DFT results

Gallium atoms randomly occupying iridium lattice sites in Ir (Fm$\bar{3}$m) (N$_{defects}$/N$_{sites}$ = 2.9/100) was studied in DFT-PBEsol, where its smallest nearest-neighbour separation between gallium atoms equals 2.80 Å, its minimum Ga–Ir nearest-neighbor distance equals 2.66 Å and its smallest nearest-neighbour separation between iridium atoms equals 2.67 Å.